Calculated properties

- SiH3F* on Si-terminated PtSi(011) (setting with b < a < c): optB88-vdW//rev-vdW-DF2 (remark: the same calculation in rev-vdW-DF2 missed its lab check on binding energies) harmonic free energy of adsorption at 10 Pa (200 °C) 0.73 eV, harmonic free energy of adsorption at 10 Pa (300 °C) 0.93 eV, harmonic free energy of adsorption at 10 Pa (400 °C) 1.13 eV
- reaction Ru(EtCp)(dmpd)* → Ru(dmpd)* + (EtCp)* on Ru(0001) precovered with 0.6 dmpd per nm², 1.59 nm² cell, dmpd: 2,4-dimethylpentadienyl: RPBE//rev-vdW-DF2 (remark: DFT didn't follow the whole path; the saddle is mainly another motion than the bond's breaking; it binds differently on the clean surface; the clean surface's value is doubtful) energy of the transition state less that on the clean surface, both relative to the gas 0.58 eV
- Si0.5Ge0.5(100)(2×1) surface with one hydrogen atom bonded to each end of every dimer, O atom (in C5H3F6O2; bonded to H and C; donating an H bond to O) of reacted hexafluoroacetylacetone (enol) (turned into C5H3F6O2 (with H from the slab, on Si)), surface coverage 0.82 nm⁻²: r²SCAN on r²SCAN+rVV10 geometries (remark: one random arrangement of the alloy; other products may be lower) Bader charge of O (ground state) -1.20 e, Bader charge of O (with the core hole, counting its charge) -0.71 e, adsorbate's gain of Bader electrons with the core hole (which overstates the charge transfer) 0.10
- α-cristobalite SiO2(101) with 4.9 single silanols per nm², etch step (*O)2(*S)SiF + H(g) → (*O)(*S)SiF• + *OH (H• breaking the Si-O back bond, from the O side; S in place of one of the site's O neighbours), 1.63 nm² cell: r²SCAN+rVV10 (remark: this method missed its lab check on barriers; a lower path may exist; semilocal DFT tends to lower or remove radicals' barriers) activation barrier (from the adsorbed state) 1.46 eV, transition-state energy (relative to the separated reactants) 1.37 eV, reverse barrier 0.65 eV, overall barrier (largest rise from any state to a later one) 1.46 eV
- Cl transfer from TiCpCl3* to Al(CH3)2Cl* giving TiCpCl2* and Al(CH3)2Cl2* on Al-terminated γ-TiAl(110): harmonic transition-state theory on RPBE//rev-vdW-DF2 (remark: may include the slab's own magnetism; the program warned about an electronic state; only an estimate, as no saddle converged; further bonds break past the saddle) log10 of the backward rate constant in s⁻¹ (300 °C, per site at unit coverages) -1.3
- the gas-phase ion-pair formation e⁻ + IrOI2 → IrI2⁺ + O⁻ + e⁻: PBE0-D3(BJ)//ωB97X-D3(BJ) (remark: not checked against measurements; a ground state's spin is unsure) thermochemical threshold energy at 0 K 11.93 eV
- O(2×1)/Mo(110) with threefold-hollow adsorption at θ_O = 0.5, surface Mo atom (bonded to H, O and 10 Mo; 1.2 Å below the adsorbate-free surface's top heavy atom) beside reacted B2H6 (split into B2H5 (on Mo and O) and H (on Mo)), surface coverage 0.89 nm⁻²: r²SCAN ΔSCF on r²SCAN+rVV10 geometries (remark: its lab check passed, but had no case like this; other products may be lower) core-level Mo 3d5/2 binding energy (from the Fermi level, calibrated to one measured line) 227.82 eV, core-level Mo 3d5/2 binding-energy shift (relative to the substrate's own line) -0.08 eV, initial-state part of the Mo 3d5/2 shift (relative to the substrate's own line) 0.04 eV, final-state (screening) part of the Mo 3d5/2 shift (relative to the substrate's own line) -0.12 eV
- InGaZnO4 (amorphous, low density, 4.75 g/cm³), O atom (bonded to 2 Ga and 1 Zn; 2.77 Å from the defect) at an O vacancy holding two H (charge 0; as two H on metals; the missing O was bonded to 2 In and 1 Ga; nearest metals Ga at 1.7 Å, In at 2.0 Å, In at 2.4 Å, Ga at 3.3 Å and Zn at 3.8 Å): r2SCAN (remark: such values missed their lab check; a learned potential made the glass) quadrupole coupling C_Q of ¹⁷O 5.58 MHz, field-gradient asymmetry η 0.54
- the reaction CH3CH(CH3)NC(CH3)NC(CH2)CH2* + O* → CH3C(CH3)NC(CH3)NC(CH2)CH2* + OH* on Cu(111): harmonic transition-state theory on RPBE//rev-vdW-DF2 log10 of the forward rate constant in s⁻¹ (200 °C, per site at unit coverages) 4.8, log10 of the forward rate constant in s⁻¹ (300 °C, per site at unit coverages) 6.2, log10 of the forward rate constant in s⁻¹ (400 °C, per site at unit coverages) 7.2, log10 of the backward rate constant in s⁻¹ (300 °C, per site at unit coverages) 2.4
- amorphous Al2O3 surface with OH at an areal density of 7.2 nm⁻², Cl atom (bonded to Ge; Cl-Ge 2.13 Å; one of 3 alike) of intact adsorbed GeCl4, surface coverage 0.90 nm⁻²: PBEsol ΔSCF on r²SCAN+rVV10 geometries (remark: not checked against measurements; one small patch, and a learned potential made the glass; the surface is metastable, as it has a lower form; a bond of the surface opens) core-level Cl 2p3/2 binding-energy shift (relative to Cl bonded to Ge in gaseous GeCl4) -2.04 eV
- short-circuited TaN(111)/Al0.75Y0.25N(0001)/TaN(111) capacitor with a wurtzite film and N-terminated electrodes, 8-cation-layer film, minority cations ordered in zigzag chains, rocksalt TaN electrodes strained to the film lattice, monodomain with sharp interfaces, at the contact where P points away from the electrode: r²SCAN+rVV10 (remark: not checked against measurements; the electrode is strained by up to 7.8%; an electrode reconstructed) distance from the film's outermost cations to the electrode's first plane 2.93 Å, buckling of the electrode's first plane 0.16 Å, Bader charge of the nearer half of the electrode 2.07 e/nm², mean Bader charge of the film's outermost N -2.09 e, greatest height of the film's N beyond its outermost cations 0.55 Å
- Si(100)-(2×1) with one NH2 and one H coadsorbed on each dimer in a non-alternating arrangement along the row, surface N atom (bonded to H and Si, and to Mo of the adsorbate; donating an H bond to N; 0.1 Å below the adsorbate-free surface's top heavy atom) beside the adsorbed product of the step N-H* + MoO2Cl2 → N-MoO2Cl* + HCl, surface coverage 0.85 nm⁻²: PBEsol ΔSCF on r²SCAN+rVV10 geometries (remark: its lab check passed, but had no case like this; the product may have lower forms) core-level N 1s binding energy (from the vacuum level of the adsorbate-free surface, calibrated to one measured line) 402.32 eV